DFT (r2SCAN) predicts that N₂ as a molecular interstitial in a low-density model of amorphous InGaZnO₄ at 4.75 g/cm³ (charge 0, as an N2 molecule, with N bonded to Zn at 2.35 Å, and N bonded to no metal) (remark: a learned potential made the glass) has a nitrogen–nitrogen bond length of 1.092 Å, a highest harmonic wavenumber of the defect with the host atoms frozen of 2422 cm^-1 and an average partial charge of that nitrogen from Bader analysis of 0.01 e.
DFT (r2SCAN) predicts that an interstitial N2 molecule in amorphous In-Ga-Zn oxide (In:Ga:Zn = 5:1:3) (charge 0, as an N2 molecule, with N bonded to Zn at 2.18 Å, and N bonded to In at 2.53 Å) (remark: a learned potential made the glass) has a nitrogen–nitrogen bond length of 1.100 Å, a highest harmonic wavenumber of the defect with the host atoms frozen of 2304 cm^-1 and an average partial charge of that nitrogen from Bader analysis of -0.09 e.